Simulation summary

Cu4SrBaO4 in I-4m2, tetragonal by PET-OMAD-S (machine-learned potential) → GH 24.39 GPa, Young's modulus (Voigt–Reuss–Hill average) 66.04 GPa, highest Γ-point phonon frequency of the simulation cell 595.6 cm-1, alloy formation enthalpy from the I41/amd parent compounds BaCu2O2 and SrCu2O2 7.522 meV per atom, Poisson's ratio (Voigt–Reuss–Hill average) 0.354, polycrystalline longitudinal elastic wave velocity vl 4.270 km/s
Ga3Al2Sb2As3 in Cm, monoclinic by PBEsol → GH 36.37 GPa, Young's modulus (Voigt–Reuss–Hill average) 91.33 GPa, highest Γ-point phonon frequency of the simulation cell 348.1 cm-1, alloy formation enthalpy from the Cm parent compounds Al5Sb2As3 and Ga5Sb2As3 -5.356 meV per atom, Poisson's ratio (Voigt–Reuss–Hill average) 0.256, empirical Vickers hardness estimate 5.492 GPa
ZnSrBa2 in P4/mmm, tetragonal by PET-MAD-S 1.6 (machine-learned potential) → GH 5.65 GPa, Young's modulus (Voigt–Reuss–Hill average) 14.81 GPa, elastic stiffness constant C11 26.93 GPa, elastic stiffness constant C12 -0.07 GPa, elastic stiffness constant C13 11.26 GPa, elastic stiffness constant C33 19.34 GPa
Ca3SeO6 in R-3, rhombohedral by MACE-MPA-0+D3(BJ) (machine-learned potential) → GH 54.10 GPa, Young's modulus (Voigt–Reuss–Hill average) 141.7 GPa, elastic stiffness constant C11 214.6 GPa, elastic stiffness constant C12 86.48 GPa, elastic stiffness constant C13 72.05 GPa, elastic stiffness constant C33 226.2 GPa
CuPt-ordered In2AsSb in R3m, rhombohedral by PET-OMAD-S (machine-learned potential) → GH 21.93 GPa, Young's modulus (Voigt–Reuss–Hill average) 56.57 GPa, elastic stiffness constant C11 77.47 GPa, elastic stiffness constant C12 28.52 GPa, elastic stiffness constant C13 26.59 GPa, elastic stiffness constant C33 85.94 GPa
Al4InP3As2 in I-4m2, tetragonal by PET-MAD-S 1.6 (machine-learned potential) → GH 40.79 GPa, Young's modulus (Voigt–Reuss–Hill average) 102.9 GPa, elastic stiffness constant C11 133.3 GPa, elastic stiffness constant C12 27.81 GPa, elastic stiffness constant C13 53.57 GPa, elastic stiffness constant C33 109.5 GPa
Ta2WN3 in Cm by PET-OMAD-S (machine-learned potential) → GH 193.2 GPa, Young's modulus (Voigt–Reuss–Hill average) 486.4 GPa, Poisson's ratio (Voigt–Reuss–Hill average) 0.259, polycrystalline longitudinal elastic wave velocity vl 6.179 km/s, transverse elastic wave velocity in the polycrystal 3.524 km/s, Debye temperature from elastic constants 533.2 K
In2GaAlSb4 in I-4 by PBEsol → GH 25.11 GPa, Young's modulus (Voigt–Reuss–Hill average) 64.06 GPa, elastic stiffness constant C11 70.68 GPa, elastic stiffness constant C12 36.11 GPa, elastic stiffness constant C13 36.10 GPa
Ga2CoFeMn8 in P-1, triclinic by PET-OMat-S (machine-learned potential) → GH 60.95 GPa, Young's modulus (Voigt–Reuss–Hill average) 149.3 GPa, highest Γ-point phonon frequency of the simulation cell 286.4 cm-1, alloy formation enthalpy from the C2/m parent compounds Mn4FeGa and Mn4CoGa 0.519 meV per atom, Poisson's ratio (Voigt–Reuss–Hill average) 0.225, polycrystalline longitudinal elastic wave velocity vl 4.611 km/s
strontium metaniobate (SrNb2O6) in C2/m, monoclinic by HSE06 → GH 48.81 GPa, Young's modulus (Voigt–Reuss–Hill average) 125.4 GPa, highest Γ-point phonon frequency of the simulation cell 882.4 cm-1, Poisson's ratio (Voigt–Reuss–Hill average) 0.284, polycrystalline longitudinal elastic wave velocity vl 5.907 km/s, transverse elastic wave velocity in the polycrystal 3.243 km/s
La3NiO in Pm-3m, cubic by SevenNet-l3i5 (machine-learned potential) → GH 13.08 GPa, Young's modulus (Voigt–Reuss–Hill average) 35.89 GPa, elastic stiffness constant C11 74.80 GPa, elastic stiffness constant C12 32.49 GPa, elastic stiffness constant C44 9.39 GPa, Poisson's ratio (Voigt–Reuss–Hill average) 0.372
IrCdRbBr4Cl2 in C2, monoclinic by HISS → GH 6.84 GPa, Young's modulus (Voigt–Reuss–Hill average) 18.05 GPa, highest Γ-point phonon frequency of the simulation cell 322.3 cm-1, alloy formation enthalpy from the P312 parent compounds RbCdIrCl6 and RbCdIrBr6 -0.226 meV per atom, Poisson's ratio (Voigt–Reuss–Hill average) 0.319, polycrystalline longitudinal elastic wave velocity vl 2.426 km/s
BiTaNa2O6 in R3, rhombohedral by MACE-MPA-0 (machine-learned potential) → GH 53.42 GPa, Young's modulus (Voigt–Reuss–Hill average) 138.6 GPa, elastic stiffness constant C11 209.9 GPa, elastic stiffness constant C12 60.37 GPa, elastic stiffness constant C13 75.09 GPa, elastic stiffness constant C33 182.5 GPa
Cu2MgSiSeTe3 in Cm, monoclinic by MACE-MPA-0 (machine-learned potential) → GH 18.37 GPa, Young's modulus (Voigt–Reuss–Hill average) 48.90 GPa, Poisson's ratio (Voigt–Reuss–Hill average) 0.331, polycrystalline longitudinal elastic wave velocity vl 3.841 km/s, transverse elastic wave velocity in the polycrystal 1.931 km/s, Debye temperature from elastic constants 214.9 K
LiCuInAlTe2S2 in P1 by PET-OMAD-S+D3(BJ) (machine-learned potential) → GH 19.26 GPa, Young's modulus (Voigt–Reuss–Hill average) 51.04 GPa, highest Γ-point phonon frequency of the simulation cell 461.3 cm-1, alloy formation enthalpy from the I-4 parent compounds LiCuInAlTe4 and LiCuInAlS4 14.66 meV per atom, Poisson's ratio (Voigt–Reuss–Hill average) 0.325, polycrystalline longitudinal elastic wave velocity vl 3.948 km/s
ZnHg3Se4 in I-42m, tetragonal by Stillinger-Weber (force field) → GH 20.86 GPa, Young's modulus (Voigt–Reuss–Hill average) 55.56 GPa, elastic stiffness constant C11 76.47 GPa, elastic stiffness constant C12 44.19 GPa, elastic stiffness constant C13 44.54 GPa, elastic stiffness constant C33 76.46 GPa